Simulation summary

compound	case	method	remark	result
InGaZnO$_4$:F (R3m) at a doping concentration of 7.7×10²⁰ cm⁻³ (1.56% of O replaced)	crystal with Ga and Zn in separate layers, periodic array of neutral dopants, site beside 1 Ga and 3 Zn, at the undoped r2SCAN lattice, site symmetry 3m, no spin-orbit coupling	LAK on r²SCAN geometries	the same calculation in HSE06 missed its lab check; another form is close in energy, and other methods may prefer it	band-filling shift of the absorption edge for as many electrons in the rigid bands of the dopant-free host 0.979 eV; Drude effective mass of the dopant-free host with as many conduction electrons, modelled with rigid bands 0.394 m₀; unscreened Drude plasma frequency of the pure host with equivalent rigid-band electron doping 1.64 eV
thallium-doped germanium (Fd-3m) with a substitutional dopant concentration of 3.4×10²⁰ cm⁻³ (0.781 at.%)	periodic dopants in the neutral charge state, undoped r2SCAN lattice vectors, spin-orbit effects omitted, bottom of the conduction band taken at L	TASK on r²SCAN geometries	the same calculation in HSE06 missed its lab check	doping-induced increase in optical bandgap 0.349 eV; optical (conductivity) effective mass of holes 0.261 m₀; bare plasma energy 1.34 eV
In2O3 (Ia-3) with Si on 6.25% of the In sites (1.9×10²¹ cm⁻³)	periodic array of neutral dopants, site beside 6 O, at the undoped r2SCAN lattice, site symmetry -3, no spin-orbit coupling	HSE06 on r²SCAN geometries	this method missed its lab check; another form is close in energy, and other methods may prefer it	band-filling shift of the absorption edge for as many electrons in the rigid bands of the dopant-free host 1.735 eV; Drude effective mass of the dopant-free host with as many conduction electrons, modelled with rigid bands 0.440 m₀; unscreened Drude plasma frequency of the pure host with equivalent rigid-band electron doping 2.45 eV
GaAs (F-43m) at 6.25% C occupancy of the As site (1.4×10²¹ C atoms per cm³)	neutral dopants arranged periodically, fixed undoped r2SCAN cell, without spin-orbit interaction	LAK on r²SCAN geometries	the same calculation in HSE06 missed its lab check	doping-induced increase in optical bandgap 0.323 eV; optical (conductivity) effective mass of holes 0.472 m₀; bare plasma energy 2.00 eV
InAs (space group F-43m) doped with 5.6×10²⁰ cm⁻³ Ge occupying 3.12% of the As sublattice	neutral dopants in a periodic supercell, lattice constants fixed at the undoped r2SCAN+rVV10 values, without SOC	TASK on r²SCAN geometries	the same calculation in HSE06 missed its lab check	Burstein–Moss shift of the undoped host at the same hole concentration in the rigid-band approximation 0.365 eV; optical mass m$_{opt}$ of the pristine host in the rigid-band approximation (RBA) at equivalent hole doping 0.460 m₀; unscreened plasma energy of the undoped host in the rigid-band approximation at the same hole concentration 1.29 eV
ZnO:Mo (P6_3mc, N_Mo = 8.8×10²⁰ cm⁻³, substitutional on 2.08% of the Zn sublattice)	neutral dopants arranged periodically, fixed undoped r2SCAN cell, without spin-orbit interaction	TASK on r²SCAN geometries	the same calculation in HSE06 missed its lab check	band-filling shift of the absorption edge for as many electrons in the rigid bands of the dopant-free host 1.584 eV; Drude effective mass of the dopant-free host with as many conduction electrons, modelled with rigid bands 0.506 m₀; unscreened Drude plasma frequency of the pure host with equivalent rigid-band electron doping 2.19 eV
β-Ga$_2$O$_3$:Zr (C2/m) with [Zr] = 1.6×10²¹ cm⁻³ (4.17% of the Ga sites)	ordered array of neutral impurities, 6 nearest-neighbor O, pure host's r2SCAN lattice, local symmetry C$_s$, spin-orbit coupling neglected	DFT-r2SCAN	the same calculation in HSE06 missed its lab check	band-filling shift of the absorption edge for as many electrons in the rigid bands of the dopant-free host 1.370 eV; Drude effective mass of the dopant-free host with as many conduction electrons, modelled with rigid bands 0.485 m₀; unscreened Drude plasma frequency of the pure host with equivalent rigid-band electron doping 2.12 eV
GaAs (space group F-43m) doped with 3.4×10²⁰ cm⁻³ Si occupying 1.56% of the Ga sublattice	neutral dopants arranged periodically, fixed undoped r2SCAN cell, without spin-orbit interaction	LAK on r²SCAN geometries	the same calculation in HSE06 missed its lab check; the sampled k-points may miss some valleys	increase in the optical gap ΔE$_g$,opt (undoped host, equal electron density in jellium) 0.520 eV; optical mass m$_{opt}$ with the donors replaced by host atoms and jellium at the same free-electron count 0.190 m₀; intraband plasma frequency of the pure host at equal electron doping with a homogeneous neutralizing background 1.58 eV
InGaZnO4 (R3m) with Ti on 11.1% of the Zn sites (1.4×10²¹ cm⁻³)	crystal with Ga and Zn in separate layers, periodic array of neutral dopants, at the undoped r2SCAN lattice, no spin-orbit coupling	TASK on r²SCAN geometries	the same calculation in HSE06 missed its lab check	band-filling shift of the absorption edge for as many electrons in the rigid bands of the dopant-free host 1.265 eV; Drude effective mass of the dopant-free host with as many conduction electrons, modelled with rigid bands 0.476 m₀; unscreened Drude plasma frequency of the pure host with equivalent rigid-band electron doping 1.99 eV
tellurium-doped germanium (Fd-3m) with a substitutional dopant concentration of 6.8×10²⁰ cm⁻³ (1.56 at.%)	periodic dopants in the neutral charge state, undoped r2SCAN lattice vectors, spin-orbit effects omitted, bottom of the conduction band taken at L	LAK on r²SCAN geometries	the same calculation in HSE06 missed its lab check; the sampled k-points may miss some valleys	increase in the optical gap ΔE$_g$,opt (undoped host, equal electron density in jellium) 0.472 eV; optical mass m$_{opt}$ with the donors replaced by host atoms and jellium at the same free-electron count 0.214 m₀; intraband plasma frequency of the pure host at equal electron doping with a homogeneous neutralizing background 2.97 eV
β-Ga$_2$O$_3$:Nb (C2/m) with [Nb] = 3.2×10²¹ cm⁻³ (8.33% of the Ga sites)	ordered array of neutral impurities, 6 nearest-neighbor O, pure host's r2SCAN lattice, local symmetry C$_s$, spin-orbit coupling neglected	LAK on r²SCAN geometries	the same calculation in HSE06 missed its lab check; dopant states pin the Fermi level, so the carrier count is an estimate	band-filling shift of the absorption edge for as many electrons in the rigid bands of the dopant-free host 0.522 eV; Drude effective mass of the dopant-free host with as many conduction electrons, modelled with rigid bands 0.345 m₀; unscreened Drude plasma frequency of the pure host with equivalent rigid-band electron doping 1.07 eV
heavily bromine-doped ZnO (P63mc, 2.78% of the oxygen replaced, 1.2×10²¹ dopant atoms/cm³)	neutral dopants arranged periodically, fixed undoped r2SCAN cell, without spin-orbit interaction	DFT-r2SCAN	the same calculation in HSE06 missed its lab check	band-filling shift of the absorption edge for as many electrons in the rigid bands of the dopant-free host 1.353 eV; Drude effective mass of the dopant-free host with as many conduction electrons, modelled with rigid bands 0.470 m₀; unscreened Drude plasma frequency of the pure host with equivalent rigid-band electron doping 1.86 eV
InAs (F-43m) with Te on 6.25% of the As sites (1.1×10²¹ cm⁻³)	periodic array of neutral dopants, at the undoped r2SCAN+rVV10 lattice, no spin-orbit coupling	HSE06 on r²SCAN geometries	this method missed its lab check	band-filling shift of the absorption edge for as many electrons in the rigid bands of the dopant-free host 1.615 eV; Drude effective mass of the dopant-free host with as many conduction electrons, modelled with rigid bands 0.248 m₀; unscreened Drude plasma frequency of the pure host with equivalent rigid-band electron doping 2.48 eV
P42/mnm phase of SnO$_2$ in which fluorine substitutes for 1.56% of the oxygen atoms (8.6×10²⁰ dopants per cm³)	neutral dopants arranged periodically, fixed undoped r2SCAN cell, without spin-orbit interaction	HSE06 on r²SCAN geometries	this method missed its lab check	band-filling shift of the absorption edge for as many electrons in the rigid bands of the dopant-free host 1.295 eV; Drude effective mass of the dopant-free host with as many conduction electrons, modelled with rigid bands 0.361 m₀; unscreened Drude plasma frequency of the pure host with equivalent rigid-band electron doping 1.81 eV
InAs (F-43m) with Ge on 3.7% of the As sites (6.6×10²⁰ cm⁻³)	periodic array of neutral dopants, at the undoped r2SCAN+rVV10 lattice, no spin-orbit coupling	TASK on r²SCAN geometries	the same calculation in HSE06 missed its lab check	doping-induced increase in optical bandgap 0.324 eV; optical (conductivity) effective mass of holes 0.466 m₀; bare plasma energy 1.40 eV
heavily silicon-doped GaN (P63mc, 6.25% of the gallium replaced, 2.7×10²¹ dopant atoms/cm³)	neutral dopants arranged periodically, fixed undoped r2SCAN cell, without spin-orbit interaction	LAK on r²SCAN geometries	the same calculation in HSE06 missed its lab check	band-filling shift of the absorption edge for as many electrons in the rigid bands of the dopant-free host 2.174 eV; Drude effective mass of the dopant-free host with as many conduction electrons, modelled with rigid bands 0.626 m₀; unscreened Drude plasma frequency of the pure host with equivalent rigid-band electron doping 2.46 eV
InGaZnO$_4$ (space group R3m) doped with 1.4×10²¹ cm⁻³ Hf on 11.1% of the In sites	layered Ga/Zn ordering, periodically repeated neutral impurities of C$_s$ symmetry, r2SCAN lattice of the pure host crystal, spin-orbit coupling not included	HSE06 on r²SCAN geometries	this method missed its lab check; another form is close in energy, and other methods may prefer it	band-filling shift of the absorption edge for as many electrons in the rigid bands of the dopant-free host 1.341 eV; Drude effective mass of the dopant-free host with as many conduction electrons, modelled with rigid bands 0.455 m₀; unscreened Drude plasma frequency of the pure host with equivalent rigid-band electron doping 2.03 eV
InAs (space group F-43m) doped with 6.6×10²⁰ cm⁻³ Si occupying 3.7% of the In sublattice	neutral dopants in a periodic supercell, lattice constants fixed at the undoped r2SCAN+rVV10 values, without SOC	LAK on r²SCAN geometries	the same calculation in HSE06 missed its lab check; the sampled k-points may miss some valleys	increase in the optical gap ΔE$_g$,opt (undoped host, equal electron density in jellium) 1.323 eV; optical mass m$_{opt}$ with the donors replaced by host atoms and jellium at the same free-electron count 0.253 m₀; intraband plasma frequency of the pure host at equal electron doping with a homogeneous neutralizing background 1.90 eV
heavily niobium-doped ZnO (P63mc, 6.25% of the zinc replaced, 2.6×10²¹ dopant atoms/cm³)	neutral dopants arranged periodically, fixed undoped r2SCAN cell, without spin-orbit interaction	TASK on r²SCAN geometries	the same calculation in HSE06 missed its lab check	band-filling shift of the absorption edge for as many electrons in the rigid bands of the dopant-free host 1.948 eV; Drude effective mass of the dopant-free host with as many conduction electrons, modelled with rigid bands 0.559 m₀; unscreened Drude plasma frequency of the pure host with equivalent rigid-band electron doping 2.55 eV
GaAs (F-43m) with S on 6.25% of the As sites (1.4×10²¹ cm⁻³)	periodic array of neutral dopants, at the undoped r2SCAN lattice, no spin-orbit coupling	HSE06 on r²SCAN geometries	this method missed its lab check	band-filling shift of the absorption edge for as many electrons in the rigid bands of the dopant-free host 0.907 eV; Drude effective mass of the dopant-free host with as many conduction electrons, modelled with rigid bands 0.235 m₀; unscreened Drude plasma frequency of the pure host with equivalent rigid-band electron doping 2.84 eV
GaAs (space group F-43m) doped with 6.9×10²⁰ cm⁻³ S occupying 3.12% of the As sublattice	neutral dopants arranged periodically, fixed undoped r2SCAN cell, without spin-orbit interaction	TASK on r²SCAN geometries	the same calculation in HSE06 missed its lab check; the sampled k-points may miss some valleys	increase in the optical gap ΔE$_g$,opt (undoped host, equal electron density in jellium) 0.710 eV; optical mass m$_{opt}$ with the donors replaced by host atoms and jellium at the same free-electron count 0.208 m₀; intraband plasma frequency of the pure host at equal electron doping with a homogeneous neutralizing background 2.13 eV
GaAs (space group F-43m) doped with 6.9×10²⁰ cm⁻³ Mg occupying 3.12% of the Ga sublattice	neutral dopants arranged periodically, fixed undoped r2SCAN cell, without spin-orbit interaction	LAK on r²SCAN geometries	the same calculation in HSE06 missed its lab check	doping-induced increase in optical bandgap 0.403 eV; optical (conductivity) effective mass of holes 0.444 m₀; bare plasma energy 1.46 eV
Ge (Fd-3m) with Tl on 1.56% of the Ge sites (6.8×10²⁰ cm⁻³)	periodic array of neutral dopants, at the undoped r2SCAN lattice, no spin-orbit coupling, conduction band edge taken at L	TASK on r²SCAN geometries	the same calculation in HSE06 missed its lab check	doping-induced increase in optical bandgap 0.524 eV; optical (conductivity) effective mass of holes 0.270 m₀; bare plasma energy 1.87 eV
InGaZnO4 (R3m) with Ta on 11.1% of the Ga sites (1.4×10²¹ cm⁻³)	crystal with Ga and Zn in separate layers, periodic array of neutral dopants, at the undoped r2SCAN lattice, no spin-orbit coupling	TASK on r²SCAN geometries	the same calculation in HSE06 missed its lab check	band-filling shift of the absorption edge for as many electrons in the rigid bands of the dopant-free host 1.798 eV; Drude effective mass of the dopant-free host with as many conduction electrons, modelled with rigid bands 0.639 m₀; unscreened Drude plasma frequency of the pure host with equivalent rigid-band electron doping 2.43 eV